Computed values

Within PET-OMAD-S (machine-learned potential), Ti<sub>2</sub>TaN<sub>3</sub> (P31m, no. 157) is found to have a VRH shear modulus G of 62.20 GPa, an isotropic Young's modulus in the Voigt–Reuss–Hill (VRH) scheme of 170.2 GPa, an elastic stiffness c11 of 298.9 GPa, an elastic stiffness c12 of 165.8 GPa, an elastic stiffness c13 of 165.7 GPa and an elastic stiffness c33 of 351.3 GPa.

Within MACE-MPA-0 (machine-learned potential), PtRh<sub>2</sub>Ru (P4/mmm, no. 123) is found to have a VRH shear modulus G of 141.5 GPa, an isotropic Young's modulus in the Voigt–Reuss–Hill (VRH) scheme of 365.3 GPa, an elastic stiffness c11 of 521.7 GPa, an elastic stiffness c12 of 141.8 GPa, an elastic stiffness c13 of 219.1 GPa and an elastic stiffness c33 of 420.3 GPa.

BeHgS2 (I-42d) was studied in MACE-MPA-0 (machine-learned potential), where its VRH shear modulus G equals 30.56 GPa, its isotropic Young's modulus in the Voigt–Reuss–Hill (VRH) scheme equals 79.07 GPa, its elastic stiffness c11 equals 96.16 GPa, its elastic stiffness c12 equals 53.43 GPa, its elastic stiffness c13 equals 51.40 GPa and its elastic stiffness c33 equals 75.33 GPa.

CuPt<sub>5</sub>Ag<sub>2</sub> (I4/mmm, no. 139) was studied in PET-OMAD-S (machine-learned potential), where its VRH shear modulus G equals 65.64 GPa, its isotropic Young's modulus in the Voigt–Reuss–Hill (VRH) scheme equals 178.2 GPa, its elastic stiffness c11 equals 335.4 GPa, its elastic stiffness c12 equals 121.5 GPa, its elastic stiffness c13 equals 177.1 GPa and its elastic stiffness c33 equals 252.7 GPa.

NbAg<sub>3</sub>S<sub>2</sub>Se<sub>2</sub> (Cmm2, no. 35) was studied in PET-OMat-S (machine-learned potential), where its VRH shear modulus G equals 13.27 GPa, its isotropic Young's modulus in the Voigt–Reuss–Hill (VRH) scheme equals 33.47 GPa, its Poisson's ratio ν<sub>H</sub> in the Hill approximation equals 0.261, its v<sub>L</sub> (polycrystal) equals 3.001 km s⁻¹, its aggregate shear-wave velocity V<sub>S</sub> equals 1.706 km s⁻¹ and its Debye temperature from elastic constants equals 183.6 K.

Within PET-OMAD-S (machine-learned potential), In<sub>2</sub>ZnSc (P4/mmm, no. 123) is found to have a VRH shear modulus G of 37.58 GPa, an isotropic Young's modulus in the Voigt–Reuss–Hill (VRH) scheme of 95.98 GPa, an elastic stiffness c11 of 117.0 GPa, an elastic stiffness c12 of 49.90 GPa, an elastic stiffness c13 of 50.28 GPa and an elastic stiffness c33 of 111.1 GPa.

Within DFT-LDA, Br<sub>4</sub>ICl<sub>3</sub> (Imm2, no. 44) is found to have a VRH shear modulus G of 7.71 GPa, an isotropic Young's modulus in the Voigt–Reuss–Hill (VRH) scheme of 20.02 GPa, a maximum zone-centre phonon frequency ω<sub>max</sub> of the modelled cell of 275.3 cm^-1, a mixing energy relative to BrCl and BrI in the Cmcm structure of -12.32 meV atom⁻¹ and a Poisson's ratio ν<sub>H</sub> in the Hill approximation of 0.297.

GeInSbSe (P3m1, no. 156) was studied in rVV10, where its VRH shear modulus G equals 16.74 GPa, its isotropic Young's modulus in the Voigt–Reuss–Hill (VRH) scheme equals 42.73 GPa, its elastic stiffness c11 equals 71.07 GPa, its elastic stiffness c12 equals 21.62 GPa, its elastic stiffness c13 equals 21.44 GPa and its elastic stiffness c33 equals 33.84 GPa.

Within EAM (force field), Al<sub>2</sub>Ag<sub>3</sub>Au<sub>3</sub> (P-62m, no. 189) is found to have a VRH shear modulus G of 14.02 GPa, an isotropic Young's modulus in the Voigt–Reuss–Hill (VRH) scheme of 40.15 GPa, an elastic stiffness c11 of 104.5 GPa, an elastic stiffness c12 of 96.22 GPa, an elastic stiffness c13 of 78.90 GPa and an elastic stiffness c33 of 178.0 GPa.

Within MACE-MPA-0+D3(BJ) (machine-learned potential), PbSc2SnO6 (R3) is found to have a VRH shear modulus G of 57.30 GPa, an isotropic Young's modulus in the Voigt–Reuss–Hill (VRH) scheme of 152.0 GPa, an elastic stiffness c11 of 246.1 GPa, an elastic stiffness c12 of 127.7 GPa, an elastic stiffness c13 of 96.07 GPa and an elastic stiffness c33 of 198.8 GPa.

Within PET-OMAD-S (machine-learned potential), RhGe<sub>2</sub> (Fm-3m, no. 225) is found to have a VRH shear modulus G of 19.99 GPa, an isotropic Young's modulus in the Voigt–Reuss–Hill (VRH) scheme of 57.13 GPa, an elastic stiffness c11 of 166.0 GPa, an elastic stiffness c12 of 117.9 GPa, an elastic stiffness c44 of 17.67 GPa and a Poisson's ratio ν<sub>H</sub> in the Hill approximation of 0.429.

InYO<sub>3</sub> (Pnma, no. 62) was studied in SevenNet-0 (machine-learned potential), where its VRH shear modulus G equals 52.29 GPa, its isotropic Young's modulus in the Voigt–Reuss–Hill (VRH) scheme equals 139.4 GPa, its maximum zone-centre phonon frequency ω<sub>max</sub> of the modelled cell equals 593.2 cm^-1, its Poisson's ratio ν<sub>H</sub> in the Hill approximation equals 0.333, its v<sub>L</sub> (polycrystal) equals 5.786 km s⁻¹ and its aggregate shear-wave velocity V<sub>S</sub> equals 2.898 km s⁻¹.

Within MACE-MPA-0 (machine-learned potential), BiCuRb<sub>2</sub> (Cmcm, no. 63) is found to have a VRH shear modulus G of 5.87 GPa, an isotropic Young's modulus in the Voigt–Reuss–Hill (VRH) scheme of 15.47 GPa, a Poisson's ratio ν<sub>H</sub> in the Hill approximation of 0.318, a v<sub>L</sub> (polycrystal) of 2.157 km s⁻¹, an aggregate shear-wave velocity V<sub>S</sub> of 1.115 km s⁻¹ and a Debye temperature from elastic constants of 109.6 K.

Pb<sub>2</sub>AgLiI<sub>6</sub> (R3, no. 146) was studied in GGA-PBEsol, where its VRH shear modulus G equals 6.27 GPa, its isotropic Young's modulus in the Voigt–Reuss–Hill (VRH) scheme equals 17.18 GPa, its elastic stiffness c11 equals 29.92 GPa, its elastic stiffness c12 equals 18.71 GPa and its elastic stiffness c13 equals 18.08 GPa.

Within PET-OMAD-S (machine-learned potential), Mo<sub>5</sub>Nb<sub>3</sub> (C2, no. 5) is found to have a VRH shear modulus G of 73.35 GPa, an isotropic Young's modulus in the Voigt–Reuss–Hill (VRH) scheme of 197.8 GPa, a Poisson's ratio ν<sub>H</sub> in the Hill approximation of 0.349, a v<sub>L</sub> (polycrystal) of 5.674 km s⁻¹, an aggregate shear-wave velocity V<sub>S</sub> of 2.735 km s⁻¹ and a Debye temperature from elastic constants of 362.9 K.

Sr<sub>2</sub>Ge (Fm-3m, no. 225) was studied in GGA-PBEsol, where its VRH shear modulus G equals 17.59 GPa, its isotropic Young's modulus in the Voigt–Reuss–Hill (VRH) scheme equals 44.04 GPa, its elastic stiffness c11 equals 65.17 GPa, its elastic stiffness c12 equals 11.82 GPa, its elastic stiffness c44 equals 13.23 GPa and its maximum zone-centre phonon frequency ω<sub>max</sub> of the modelled cell equals 149.0 cm^-1.